DFT results

At the RPBE//rev-vdW-DF2 level, a surface-bound NH<sub>3</sub> layer on (010)-oriented ScSi with scandium–silicon termination (unit cell with c < a < b) (periodic surface cell of 1.16 square nanometres) (remark: not checked against measurements; at best metastable in rev-vdW-DF2; the program warned about an electronic state) shows an average adsorption energy per adsorbate at a coverage of 8.6 nm⁻² (negative if bound) of -0.24 eV.

At the r²SCAN+rVV10//rev-vdW-DF2 level, an adlayer of dmbd on Ru(10-11) (0.93 nm² cell, dmbd: 2,3-dimethylbutadiene) (remark: not checked against measurements) shows an average adsorption energy per adsorbate at a coverage of 1.1 nm⁻² (negative if bound) of -3.13 eV, an average adsorption energy per adsorbate at a coverage of 2.2 nm⁻² (negative if bound) of -2.96 eV and an average adsorption energy per adsorbate at a coverage of 3.2 nm⁻² (negative if bound) of -2.36 eV.

At the RPBE//rev-vdW-DF2 level, an adlayer of NO on N-terminated ε-TaN(10-11) (1.12 nm² cell) (remark: not checked against measurements) shows an average adsorption energy per adsorbate at a coverage of 0.9 nm⁻² (negative if bound) of -3.59 eV, an average adsorption energy per adsorbate at a coverage of 1.8 nm⁻² (negative if bound) of -3.60 eV, an average adsorption energy per adsorbate at a coverage of 2.7 nm⁻² (negative if bound) of -3.45 eV, an average adsorption energy per adsorbate at a coverage of 3.6 nm⁻² (negative if bound) of -3.33 eV and an average adsorption energy per adsorbate at a coverage of 4.5 nm⁻² (negative if bound) of -2.85 eV.

According to r²SCAN+rVV10//rev-vdW-DF2, an adlayer of PF<sub>3</sub> on Si-terminated IrSi(011) (axes b < a < c) (periodic surface cell of 1.57 square nanometres) (remark: not checked against measurements; the surface itself rearranges; at best metastable in rev-vdW-DF2; a forced packing, past saturation) has an average adsorption energy per adsorbate at a coverage of 6.4 nm⁻² (negative if bound) of -1.03 eV.

According to rev-vdW-DF2, CH<sub>3</sub>-covered Ir(211) (periodic surface cell of 1.09 square nanometres) (remark: the surface itself rearranges; at best metastable in rev-vdW-DF2; a forced packing, past saturation) has an average adsorption energy per adsorbate at a coverage of 13.7 nm⁻² (negative if bound) of -1.48 eV.

According to r²SCAN+rVV10//rev-vdW-DF2, adsorbed NO on the Si-terminated (112) surface of tetragonal MoSi<sub>2</sub> (periodic surface cell of 1.24 square nanometres) (remark: not checked against measurements; the surface itself rearranges) has an average adsorption energy per adsorbate at a coverage of 3.2 nm⁻² (negative if bound) of -2.69 eV, an average adsorption energy per adsorbate at a coverage of 4.8 nm⁻² (negative if bound) of -2.71 eV and an average adsorption energy per adsorbate at a coverage of 9.7 nm⁻² (negative if bound) of -2.60 eV.

According to r²SCAN+rVV10//rev-vdW-DF2, an adlayer of cod on Si-terminated PtSi(011) (axes b < a < c) (1.58 nm² cell, cod: 1,5-cyclooctadiene) (remark: not checked against measurements; lies above a mixture of thinner and denser layers in rev-vdW-DF2; may be too high, as it was run without spin) has an average adsorption energy per adsorbate at a coverage of 1.3 nm⁻² (negative if bound) of -2.29 eV.

According to optB88-vdW//rev-vdW-DF2, a C6H8 (1,3-cyclohexadiene) adlayer on Rh(111) (1.57 nm² cell, chd: 1,3-cyclohexadiene) (remark: not checked against measurements; a forced packing, past saturation) has an average adsorption energy per adsorbate at a coverage of 3.2 nm⁻² (negative if bound) of -1.59 eV.